Computed values

PBEsol predicts that the bismuth ruthenium iron oxide Bi2RuFeO6 (No. 146) (remark: not the ground state) has a DOS near EF (about ±0.4 eV) of 0.628 states/eV per atom, a spin polarization near the Fermi level of -24.05 % and a largest single-site spin moment (m_max) of 3.732 Bohr magnetons.

PBE predicts that a Sn substitutional on P (4-fold site) in molybdenum diphosphide (No. 36) (1 in 24) has a DOS near EF (about ±0.4 eV) of 0.228 states/eV per atom.

PBE+D3(BJ) predicts that Sb substituting for Se (next to 3 Nb) in NbWS2Se2 (P3m1) (12.5% Sb) has a DOS near EF (about ±0.4 eV) of 0.341 states/eV per atom.

PBE predicts that rock-salt hafnium mononitride has a DOS near EF (about ±0.4 eV) of 0.308 states/eV per atom.

PBE predicts that Sn2CGe (No. 156) has a DOS near EF (about ±0.4 eV) of 0.224 states/eV per atom.

PBE gives NbW2GeSi5 (Cm) a DOS near EF (about ±0.4 eV) of 0.240 states/eV per atom.

PBEsol gives the Au-Ag-In compound Au3AgIn (No. 156) (remark: doubtful) a DOS near EF (about ±0.4 eV) of 0.309 states/eV per atom.

r2SCAN predicts that a Nb substitutional on W in hafnium tungsten oxide HfWO4 (No. 2) (16.7% Nb) has a DOS near EF (about ±0.4 eV) of 0.443 states/eV per atom.

r2SCAN gives the strontium zirconium ruthenium oxide Sr2ZrRuO6 (No. 87) a DOS near EF (about ±0.4 eV) of 0.255 states/eV per atom, a spin polarization near the Fermi level of -99.71 % and a largest single-site spin moment (m_max) of 1.462 Bohr magnetons.

r2SCAN gives the Ag-Cu-In compound AgCuIn4 (No. 97) a DOS near EF (about ±0.4 eV) of 0.373 states/eV per atom.

WC gives a Zr substitutional on Hf in ordered Hf0.5Ti0.5H2 (No. 166) (25% Zr) a DOS near EF (about ±0.4 eV) of 0.396 states/eV per atom.

PBE gives the strontium platinum silver arsenide Sr2PtAgAs2 (No. 187) (remark: doubtful: the average over energy may be far from the value at the Fermi level itself, and can even change the other way) a DOS near EF (about ±0.4 eV) of 0.331 states/eV per atom.

PBE gives a neutral Zr interstitial in Zr (Fm-3m) (27-atom cell) a DOS near EF (about ±0.4 eV) of 1.284 states/eV per atom.

PBE gives a neutral Zr antisite on the Ga site in Zr-Ga compound Zr2Ga (No. 140) (24-atom cell) a DOS near EF (about ±0.4 eV) of 0.931 states/eV per atom.

PBEsol gives a Cd substitutional on Al (6-fold site) in ordered In0.25Ga0.25Al0.5Sb (No. 16) (1 in 8) a DOS near EF (about ±0.4 eV) of 0.373 states/eV per atom.

PBEsol predicts that the neutral Li self-interstitial in beta-lithium aluminide (32-atom cell) has a DOS near EF (about ±0.4 eV) of 0.219 states/eV per atom.

PBEsol gives a N substitutional on C in Ag2Mg2CO (No. 160) (under -0.8% of biaxial strain in the (0001) plane (on the ordered crystal's own axes), 1 in 4) a DOS near EF (about ±0.4 eV) of 0.275 states/eV per atom.

PBE gives a neutral O vacancy (site 2 of 2) in ordered Ba0.5Sr0.5NbO3 (No. 65) (30-atom cell) a DOS near EF (about ±0.4 eV) of 0.311 states/eV per atom.

PBEsol gives the Sr-Pd compound SrPd5 (No. 191) a DOS near EF (about ±0.4 eV) of 0.843 states/eV per atom.

r2SCAN predicts that a neutral Au vacancy (next to 12 Au) in Cr-Au compound CrAu7 (No. 225) (32-atom cell) has a DOS near EF (about ±0.4 eV) of 0.300 states/eV per atom, a spin polarization near the Fermi level of 4.86 %, a net magnetic moment of the simulation cell (spin only) of 17.99 Bohr magnetons and a largest single-site spin moment (m_max) of 3.910 Bohr magnetons.

PBE gives rock-salt zirconium monocarbide (No. 225) a DOS near EF (about ±0.4 eV) of 0.156 states/eV per atom.

PBE gives a neutral Si antisite on the Ge site in Si3CGe2 (No. 119) (30-atom cell) a DOS near EF (about ±0.4 eV) of 0.068 states/eV per atom.

RPBE predicts that delta-Al3Ni2 has a DOS near EF (about ±0.4 eV) of 0.296 states/eV per atom.

r2SCAN gives a Pb substitutional on Sn in ordered Si0.5Ge0.25Sn0.25 (No. 187) (1 in 8) a DOS near EF (about ±0.4 eV) of 0.102 states/eV per atom.

r2SCAN gives the Co-Ir compound CoIr (No. 123) a DOS near EF (about ±0.4 eV) of 1.155 states/eV per atom, a spin polarization near the Fermi level of -20.76 % and a largest single-site spin moment (m_max) of 2.129 Bohr magnetons.

r²SCAN+rVV10 predicts that the Ta-Sn-Pb compound Ta6SnPb (No. 200) (remark: doubtful) has a DOS near EF (about ±0.4 eV) of 0.834 states/eV per atom.

revPBE gives a Se substitutional on S (6-fold site) in niobium sulfide Nb3S4 (No. 176) (1 in 16) (remark: doubtful) a DOS near EF (about ±0.4 eV) of 0.382 states/eV per atom.

AM05 predicts that A15 Nb3Sn (Pm-3n) has a DOS near EF (about ±0.4 eV) of 1.205 states/eV per atom.

PBE gives a Ta substitutional on Hf (site 1 of 2) in Hf3C2N (No. 12) (1 in 15) a DOS near EF (about ±0.4 eV) of 0.202 states/eV per atom.

PBEsol gives a Sc substitutional on Zr in C15 ZrV2 (No. 227) (1 in 8) a DOS near EF (about ±0.4 eV) of 1.901 states/eV per atom.

PBE predicts that a B substitutional on C in niobium subcarbide (No. 164) (1 in 9) has a DOS near EF (about ±0.4 eV) of 0.537 states/eV per atom.

PBEsol predicts that Co2HfSi2 (I4/mmm) has a DOS near EF (about ±0.4 eV) of 0.546 states/eV per atom.